Simulation summary

- Si2C3 [C2/m, #12], +1% uniaxial strain along [100]: DFT-r2SCAN largest C–ligand distance in the first coordination shell 1.936 Å, average transverse strain -0.136 %